DFT results

We ran r²SCAN on BeClF in #82 and found that its calculated electronic band gap is 7.0 eV.